Calculated properties

r2SCAN gives MgAg2SiS4 (P-42m) an average volume per atom of 21.6 Å3/atom.

PET-OMat-S (machine-learned potential) predicts that As2 Na1 Rb1 Zn2 (P3̄m1) has a C44 of 12.76 GPa, a VRH Poisson's ratio of 0.210, a polycrystalline longitudinal sound velocity of 3.865 km s⁻¹, a transverse elastic wave velocity in the polycrystal of 2.342 km s⁻¹ and a θ_D^el of 259.9 K.

evGW0@PBEsol gives Cd1 O3 Sr2 (Immm) a computed band gap E_g of 3.16 eV.

r2SCAN predicts that Br3 Cl1 H3 I2 Li1 Na2 (P1) has a Voigt–Reuss–Hill shear modulus of 2.16 GPa, a Hill Young's modulus E_H of 5.84 GPa, a highest zone-center phonon frequency of the computed cell of 2434 1/cm, a VRH Poisson's ratio of 0.350, a polycrystalline longitudinal sound velocity of 1.849 km s⁻¹ and a transverse elastic wave velocity in the polycrystal of 0.888 km s⁻¹.

optB88-vdW gives Co1 Pd5 (Cmmm) a density of electronic states g(E) within roughly 0.2 eV on either side of the Fermi level of 1.502 states/eV per atom, a spin polarisation of the electronic states near the Fermi level of -56.02 % and a maximum site-projected spin moment of 2.112 μ_B.

PBEsol predicts that Cd2MgSTe2 (I-4m2) has an average electron effective mass of 0.12 m_0.

AM05 gives Ga2 Mg1 Te4 (I4̄) (remark: doubtful: it includes the strain energy of another functional's geometry) an E_form of -0.45 eV/atom.

LDA predicts that Al2B3N4As (Imm2) has an E_form of -0.87 eV/atom.

MACE-MPA-0 (machine-learned potential) gives Ti2TaAl5 (Pmm2) an average volume per atom of 16.0 Å3/atom.

PBEsol predicts that Cl3 Li7 O2 (I4/mmm) has an average volume per atom of 12.3 Å3/atom.

HSE06 gives Ba1 F5 La1 (C2/c) a computed band gap E_g of 9.25 eV.

HSE06 gives cubic BAs (F-43m) a computed smallest valence-to-conduction band gap at the same k-point of 4.106 eV. As measured, BAs (F-43m) has a smallest direct gap of 4.12 eV (298 K, ellipsometry).